Compound; Case; Theory; Length of the O–H bond to the most positive H atom [Å]; ZPE [kJ mol⁻¹]; CN_Co
aqueous [Co(H3SiO4)2(H2O)4]; "octahedral, quartet, ligand bound by 2 O, protonated at O ×6; ligand, in any protonation state: silicate"; B3LYP-D4/C-PCM with no outer waters; 0.971; 512.4; 6